We ran PET-OMAD-S+D3(BJ) (machine-learned potential) on Cs₂RbMg₃H₉ (No. 166) and found that its Debye characteristic temperature from elastic data is 342.1 K.
When LaCuO3 (R-3c) (+2.4% uniaxial strain along [11-20]) is calculated with hybrid DFT (HSE06) (remark: doubtful: it relaxed to a cell whose proportions differ from the given one's by over 8%), the calculated bandgap energy is 0.74 eV.
We ran DFT-PBEsol on WMoO₆ (No. 160) and found that its heat of formation is -2.08 eV atom⁻¹.
We ran DFT-PBEsol on NaMgAsO₄ (No. 82) (at 5 gigapascals) and found that its minimum optical phonon frequency ω_min at the Γ point (imaginary modes negative) is 145.6 1/cm, its mean electronic dielectric constant ε∞ is 2.579, its directionally averaged long-wavelength refractive index is 1.606 and its ne − no is -0.003.